First-principles data

a shorted capacitor of wurtzite Al0.67Sc0.33N (0001) between Pt(111) electrodes, 8 cation planes thick, ordered alloy with zigzag chains of the rarer cation, fcc Pt strained to fit the film, abrupt single-domain model, with Al in place of all the outermost cations at its top interface, polarized toward the top interface, at the interface that the polarization points away from; r2SCAN+rVV10 (remark: not checked against measurements); areal density of contacts from the film's Al to the electrode's Pt: 21.7 per nm²; shortest length of contacts from the film's Al to the electrode's Pt: 3.02 Å; mean length of contacts from the film's Al to the electrode's Pt: 3.05 Å
shorted MIM capacitor with a wurtzite AlN(0001) dielectric and Pt(111) electrodes, 8 cation planes thick, fcc Pt strained to fit the film, abrupt single-domain model, at the interface that the polarization points toward; r2SCAN+rVV10 (remark: not checked against measurements; an electrode reconstructed); areal density of contacts from the film's Al to the electrode's Pt: 24.0 per nm²; shortest length of contacts from the film's Al to the electrode's Pt: 2.49 Å; mean length of contacts from the film's Al to the electrode's Pt: 2.74 Å